Calculated properties

CoRhAs2 [P-3m1] by DFT (r2SCAN) -> density of states within about 0.2 eV of the Fermi level 0.599 states/eV per atom, mean Fermi velocity 5.312 10⁵ m/s, shear modulus (Hill average) 74.01 GPa, Young's modulus (Hill average) 194.7 GPa, energy relative to the P21/m structure 37.47 meV/atom, Poisson's ratio (Hill average) 0.315
Pu2Pt2Ga [P4/mbm] by DFT-PBEsol (remark: not the ground state) -> density of states within about 0.2 eV of the Fermi level 3.021 states/eV per atom, spin polarisation near the Fermi level 78.50 %, largest spin moment on one atom 4.628 μB
Ta2WPtSe8 [P-6m2] by HSE06+D3(BJ) -> density of states within about 0.4 eV of the Fermi level 0.380 states/eV per atom
Zn4Si3GeO12 [P-1], at 5 GPa by hybrid DFT (HSE06) -> calculated band gap 5.54 eV
Fe3B2 [P4/mbm] by PET-OMat-S (machine-learned potential) -> elastic constant C44 167.7 GPa, Poisson's ratio (Hill average) 0.277, longitudinal speed of sound in a polycrystal 7.174 km/s, transverse speed of sound in a polycrystal 3.984 km/s, elastic Debye temperature 643.3 K
Ta6FeP2 [P-62m], +1.12% shear strain between [1-100] and [11-20] by r2SCAN+SOC -> calculated band gap 0.00 eV
Ba3SnS4 [P4/mmm] by DD-PBE0 -> calculated smallest direct gap 1.521 eV
KAgPbSe2 [P2/c] by DFT (LDA) (remark: doubtful: it includes the strain energy of another functional's geometry) -> energy of formation -0.46 eV/atom
MgCoIrSn [F-43m], on the lattice of MgRuIrSn by PBEsol+DMFT -> largest lasting moment of a d shell in the paramagnet 0.543 μB, largest instantaneous moment of a d shell 1.437 μB, mass enhancement of the quasiparticles 2.024
Hf2MoSnTe6S2 [P2/m] by TM -> density of states within about 0.4 eV of the Fermi level 0.415 states/eV per atom, spin polarisation near the Fermi level 21.91 %, largest spin moment on one atom 1.742 μB
C2H4FNS [P-1], at 3 GPa by rev-vdW-DF2 (remark: doubtful: this method may have relaxed the cell to another structure than the given one) -> volume 9.3 Å³/atom
VCo5Ga6 [Immm] by PBEsol+DMFT -> largest lasting moment of a d shell in the paramagnet 1.786 μB, largest instantaneous moment of a d shell 2.463 μB
NbCu3Al2 [P63/mmc] by HSE12+SOC -> density of states within about 0.4 eV of the Fermi level 0.243 states/eV per atom
LiRhSe2 [R-3m] by DFT (r2SCAN) -> energy of formation -0.82 eV/atom
ThFe2Si2 [I4/mmm], -2.4% uniaxial strain along [100] by PET-OMat-S (machine-learned potential) -> energy relative to the unstrained cell 5.756 meV/atom, uniaxial stress, positive in tension -4.818 GPa
BaAuZn2Pb [I4mm], on the lattice of BaAuZn2Ge by r2SCAN+rVV10 -> density of states within about 0.2 eV of the Fermi level 0.348 states/eV per atom